First-principles data

With PBEsol, we obtain for NbSbO5 in Cmc21 (remark: doubtful: the cell and its end members may not have kept one structure) an alloy formation enthalpy from the Cmcm parent compounds Sb₂O₅ and Nb₂O₅ of 17.44 meV/atom.